Calculated properties

compound  space group  case  functional  remark  result  experiment
a-MoO3 with 4.1 OH/nm² (Mo native oxide model)  -  reaction O-H* + Ru(EtCp)(NC4H4) → O-Ru(NC4H4)* + EtCpH (Ru(EtCp)(NC4H4) = (ethylcyclopentadienyl)(pyrrolyl)ruthenium), 1.46 nm² supercell, gas pressure 10 Pa  transition-state theory on optB88-vdW//r2SCAN+rVV10  r2SCAN+rVV10 missed its lab check on sticking probabilities; one patch of a glass that a learned potential made; with estimated vibrations  decadic logarithm of the rate coefficient in s⁻¹ for reaction out of the adsorbed state at 250 °C -1.2  -
O vacancy near the interface of HfO2/SiO2 on Si(001)  -  interface 4 between the lower (001) face of Si and amorphous SiO2, 2.6 Å into the SiO2, 2 Si nearest neighbours  HSE06  one site in one model; includes a wider rearrangement of the stack; not converged with the cell's size; this method missed its lab check  effective correlation energy U (negative for negative-U behavior), charge state +1 -0.52 eV  -
isolated neutral Pd–Pd atom pair  -  lowest state found, E(AB) − E(A) − E(B)  scalar-relativistic r2SCAN  not checked against measurements  interatomic potential at 2.4 Å -1.502 eV  -
gas-phase reaction ReH(CO)5 → ReH(CO)4 + CO  -  -  r2SCAN-D4//PBE0-D3(BJ)  not checked against measurements  BDE at 298 K 208.3 kJ/mol  -
SiC  P63mc  (0001) 1SSF(4,2), 6H stacking, Zhdanov indices ordered towards the Si face, biaxial ε_∥ = +2%, positive for tension  LDA on r2SCAN geometries  not checked against measurements  fault energy per unit area 2.7 mJ/m²  -
Pd_4 on 2D hexagonal BN (monolayer)  -  lowest-energy geometry found, no chemical reaction with the support  r2SCAN+rVV10  this method missed its lab check  energy gain per atom on clustering of isolated adatoms (positive if clustering is favorable) 1.05 eV; energy to remove one atom from the cluster as an isolated adatom 2.35 eV; E_b = (E_slab + n E_atom − E_cluster/slab)/n 2.34 eV; dissociation energy into adsorbed 2-atom and 2-atom clusters 3.11 eV  -
monoclinic ZrO2  -  B atom occupying an O lattice site, 4e lattice site, 3 Zr and 1 O in the nearest-neighbour shell, mean separation 2.21 Å, formation energies referenced to the elements in their standard phases  rev-vdW-DF2 with HSE06 band edges  an unsure finite-size correction; not checked against measurements  defect formation energy with E_F halfway between the VBM and CBM 4.22 eV; q minimizing the formation energy E_f(q) at E_F = E_g/2 above the VBM 5 e  -
clean Cu(111) surface  -  HfCl4 adsorbed on a full inhibitor layer of 1-octanethiol (bound by OctSH → C8H17S* + ½ H2; 6.1 per nm²), 1.48 nm² supercell, gas pressure 10 Pa  transition-state theory on optB88-vdW//r2SCAN+rVV10  not checked against measurements; with estimated vibrations  log10 of the fractional coverage of physisorbed or chemisorbed intact molecules in equilibrium with the gas at 250 °C, not counting reactions -9.1  -
Ga2O3 in the amorphous state  -  O atom (of a hydroxyl; neighbours Ga at 1.96 Å (which has 5 O), Ga at 2.12 Å (4 O); H at 0.967 Å; 0.97 Å from the defect) at interstitial H (charge -1; as a hydroxyl; nearest metals Ga at 2.4 Å, Ga at 2.7 Å, Ga at 3.6 Å, Ga at 3.7 Å and Ga at 3.7 Å)  r²SCAN  such values missed their lab check; a learned potential made the glass; metals trap two of the electrons, and in HSE06 such forms are almost never as stable as charge +1  ¹⁷O quadrupole coupling C_Q (eQV_zz/h) -7.37 MHz; asymmetry parameter of the nuclear quadrupole interaction 0.51  -
gaseous BaCl  -  name: barium monochloride  CCSD(T)//ωB97X-D3(BJ)  not checked against measurements  vertical IP 5.00 eV; adiabatic IP 5.00 eV; vertical first electron affinity 1.00 eV; EA_adiab 1.07 eV; vertical detachment energy (VDE) of the anion 1.06 eV  -
LaScO3 in its perovskite form  -  coherently strained (001) film, biaxial ε_∥ = +3%, P21/m symmetry, referred to pseudocubic axes with b ≥ a  PBEsol on r2SCAN+rVV10 geometries  this method missed its lab check  optical dielectric constant along the a axis 4.95; ε^∞_bb 5.11; cc component of the high-frequency dielectric tensor ε_∞ 5.12  -
lanthanum palladium silicide LaPd2Si2  I4/mmm  no grain boundaries, completely diffuse surface scattering, orientation average  r2SCAN + a Boltzmann size-effect model  not checked against measurements; its bulk resistivity comes from a calculation that missed its lab check  295 K resistivity of a square nanowire, 5 nm × 5 nm cross-section 47.3 μΩ cm; 295 K resistivity of a square nanowire, 10 nm × 10 nm cross-section 33.6 μΩ cm; 295 K resistivity of a square nanowire, 20 nm × 20 nm cross-section 26.7 μΩ cm; 295 K resistivity of a square nanowire, 50 nm × 50 nm cross-section 22.6 μΩ cm  -
amorphous SiO2 with 4.1 OH/nm²  -  reaction [C5H13O2Si]* + Ru(tmm)(CO)3 → [C5H13O2Si]Ru(tmm)(CO)2* + CO (Ru(tmm)(CO)3 = tricarbonyl(trimethylenemethane)ruthenium) at a full inhibitor layer of trimethoxy(propyl)silane (bound by Si(nPr)(OMe)3 + H* → SiC5H13O2* + CH4O; 2.8 per nm²), slab cell with a surface area of 1.45 nm²  r2SCAN+rVV10  not checked against measurements; an unconfirmed saddle; one patch of a glass that a learned potential made; the slab has a lower form  E_TS relative to the separated reactants 1.28 eV; ΔE‡ (from the adsorbed state) 1.73 eV  -
amorphous InGaZnO4 of low density (4.75 g/cm³)  -  Ga atom (bonded to 4 O; 3.48 Å from the defect) at interstitial H (charge -1; as a hydroxyl; nearest metals Ga at 2.3 Å, In at 2.6 Å, Zn at 3.0 Å, Ga at 3.1 Å and In at 3.1 Å)  r²SCAN  not checked against measurements; a learned potential made the glass; metals trap two of the electrons, and in HSE06 such forms are almost never as stable as charge +1; without the cell's charged background, about 0.2 eV higher per unit of positive charge; with the core hole its sign may differ  Ga 1s XPS binding energy shift (initial-state approximation) referenced to the mean of all Ga sites in the defect-free film 0.05 eV; initial-state gallium 1s core-electron binding energy minus that of the same atom without the defect -0.15 eV  -
(11-20) 180° domain boundary of R3c LiTaO3  -  Y domain wall, ε_xx = ε_yy = +2% with z along the polar axis  r2SCAN+rVV10  not checked against measurements  calculated energy band gap (of a single domain, on the supercell's k-mesh) 4.33 eV; calculated energy band gap (with the walls, on the supercell's k-mesh) 4.02 eV; valence-band offset relative to a single domain 0.04 eV; CBM shift with respect to the single domain -0.27 eV  -
hydrogen-terminated Si(001)-2×1 surface with one gallium atom just beneath the reaction site  -  reaction H* + H* → H2(g) (recombinative desorption) at the two atoms of one dimer (Si-H and Si-H), lateral cell area of 2.36 nm²  rev-vdW-DF2//r2SCAN+rVV10  r2SCAN+rVV10 missed its lab check on barriers  activation energy 2.01 eV; reverse reaction barrier relative to the adsorbed product state 0.69 eV  -
rhodium silicide Rh2Si  Pnma  (102) face, outer planes as cut: Rh/Rh/Rh/Rh at depths of 0.0/0.5/0.9/1.1 Å, axes: 5.5 × 3.9 × 7.4 Å  r2SCAN+rVV10//rev-vdW-DF2  not checked against measurements  electron work function 4.67 eV  -
gaseous NbH3⁺  -  doublet, cation of: niobium trihydride  ωB97X-D3(BJ)  -  zero-point vibrational energy 0.468 eV  -
gallium zinc oxide (amorphous, 1 Ga per 1 Zn)  -  O atom (bonded to 1 Ga and 2 Zn; 3.70 Å from the defect) at an O vacancy holding one H (charge -1; as H on metal; the missing O was bonded to 2 Ga and 2 Zn; nearest metals Ga at 1.5 Å, Ga at 1.6 Å, Zn at 1.9 Å, Zn at 2.4 Å and Zn at 2.9 Å)  HSE06 on r2SCAN geometries  such values missed their lab check; a learned potential made the glass; metals trap two of the electrons, and in HSE06 such forms are almost never as stable as charge +1  ¹⁷O quadrupole coupling C_Q (eQV_zz/h) 3.89 MHz  -
cerium-doped Hf0.5Zr0.5O2 in the polar Pca2_1 phase, Ce on 6.25% of cation sites  -  (001) film, biaxial strain ε = -2%, one quasi-random cation arrangement in a Hf15Zr15Ce2O64 cell  r2SCAN+rVV10  -  average effective coordination number of O 3.4; mean O bond length 2.129 Å  -
fluorinated wurtzite ZnO(0001), with 5.6 bridging F per nm²  -  etch step *ZnF2 + *O + HF(g) + H2O(g) → *ZnF2-F + *O-H + H2O(g) (HF splitting its H-F bond over ZnF2 and O, with H2O as the proton's relay), 1.08 nm² cell  rev-vdW-DF2//r2SCAN+rVV10  not checked against measurements; the polar slab has an unscreened field  combined adsorption energy of the two reactant molecules before reaction (negative = exothermic) -1.90 eV; energy of the separated products relative to the separated reactants, at the most favourable site found -0.67 eV  -
gaseous FeI2(CO)⁻  -  quartet, anion of: carbonyldiiodoiron  ωB97X-D3(BJ)  -  zero-point vibrational energy 0.236 eV; lowest normal-mode frequency (harmonic) 36 cm^-1; ω_max (harmonic) 2045 cm^-1  -
amorphous InGaZnO_x (In/Ga/Zn molar ratio 3/1/2)  -  In atom (bonded to 6 O; 3.98 Å from the defect) at an O vacancy (charge 0; the missing O was bonded to 1 In, 1 Ga and 2 Zn; nearest metals Ga at 1.7 Å, Zn at 1.8 Å, Zn at 1.9 Å, In at 2.6 Å and Ga at 3.3 Å)  r²SCAN  such values missed their lab check, which had only other elements; a learned potential made the glass  ¹¹⁵In NQCC (C_Q) 281 MHz; asymmetry parameter of the nuclear quadrupole interaction 0.81  -
Si  -  interstitial Co atom  r2SCAN with HSE06 band edges  a lower state may be missing; less sure for a partly filled d or f shell; a charge may not be stable  trap level E_t − E_v (0/-) 1.07 eV; trap depth E_c − E_t (0/-) 0.07 eV  Si (Fd-3m): defect level below the conduction band = 0.4 eV (for Co, acceptor, assigned to interstitial Co, site assignment unconfirmed)